Simulation summary

Crystal  Space group  Method  Remark  Onset of direct absorption at 1 per μm [eV]  Computed onset above band gap [eV]  Onset of direct absorption at 10 per μm [eV]  Direct absorption at 589 nm [per μm]  Efficiency of an ideal solar cell 0.5 μm thick by direct absorption [%]
KCaPrBr6  P-31c  r2SCAN+rVV10 shifted to the HSE06 gap  4f levels left out  5.47  0.09  5.58  0.00  0.0
ordered TlHg0.5Zn0.5Cl3  C2/m, No. 12  r2SCAN+rVV10 shifted to the HSE06 gap  -  3.53  0.67  4.27  0.00  1.0
Al3O6Y  C2/c, No. 15  r2SCAN shifted to the HSE06 gap  -  6.58  0.33  7.15  0.00  0.0
barium aluminum pentafluoride (BaAlF5)  C2/c, No. 15  r2SCAN shifted to the HSE06 gap  -  9.54  0.42  10.50  0.00  0.0
Ca2Cl7Tl3  Cmmm, No. 65  r2SCAN shifted to the HSE06 gap+SOC  -  4.13  0.21  4.76  0.00  0.0
ordered RbGa0.5Al0.5Se2  Fddd, No. 70  r2SCAN+rVV10 shifted to the HSE06 gap  -  3.72  0.42  4.21  0.00  0.6
CsKO3Po  P-3m1, No. 164  r2SCAN shifted to the HSE06 gap  -  4.59  0.20  4.68  0.00  0.0
BaBiFO2  P21/m, No. 11  r2SCAN shifted to the HSE06 gap  -  4.31  0.37  4.51  0.00  0.0
F2Li3MnO8P2V  P-1, No. 2  r2SCAN+U shifted to the HSE06 gap  -  2.75  0.00  3.02  0.00  6.4
Br6CeNaSr  P-31c, No. 163  r2SCAN+U shifted to the HSE06 gap  -  6.15  1.32  7.06  0.00  0.0
TbGaTeO6  P312  r2SCAN shifted to the HSE06 gap  4f levels left out  5.49  0.30  6.03  0.00  0.0
Cs3S4Ta  Pnma, No. 62  r2SCAN+rVV10 shifted to the HSE06 gap  -  4.02  0.09  4.16  0.00  0.0
CeEr2Na3S6  C2/m, No. 12  r2SCAN shifted to the HSE06 gap  4f levels left out  3.11  0.15  5.55  0.00  2.7
B2Li4MnO6  Pnnm, No. 58  r2SCAN+U shifted to the HSE06 gap  -  5.92  1.01  6.92  0.00  0.0
Br8Cs3Li2Sc  P-3m1, No. 164  r2SCAN+rVV10 shifted to the HSE06 gap  -  3.64  0.11  4.75  0.00  0.5
lead chloroiodide (PbICl)  Pnma, No. 62  r2SCAN shifted to the HSE06 gap+SOC  -  2.77  0.02  2.88  0.00  7.5
Zn3TeO6  R3  r2SCAN shifted to the HSE06 gap  -  3.94  0.69  4.66  0.00  0.5
C3H16N2O8P2  C2/c, No. 15  r2SCAN+rVV10 shifted to the HSE06 gap  -  8.42  0.73  9.14  0.00  0.0
BiNa3Sc2Se6  C2/m, No. 12  r2SCAN shifted to the HSE06 gap  -  3.17  0.37  3.25  0.00  2.6
CsSe2Sm  R-3m, No. 166  r2SCAN+rVV10 shifted to the HSE06 gap  4f levels left out  3.22  0.66  3.30  0.00  2.1
BiNF3  C2/c  r2SCAN shifted to the HSE06 gap+SOC  -  5.87  0.01  6.06  0.00  0.0
Cl2F2Os  Cmmm, No. 65  r2SCAN+rVV10 shifted to the HSE06 gap  -  2.83  0.19  3.11  0.00  6.0
Na2O19Ti9  C2/m, No. 12  r2SCAN shifted to the HSE06 gap  -  4.30  0.46  4.54  0.00  0.0
CrKO5P2S2  C2, No. 5  r2SCAN shifted to the HSE06 gap  -  3.83  0.01  4.72  0.00  0.2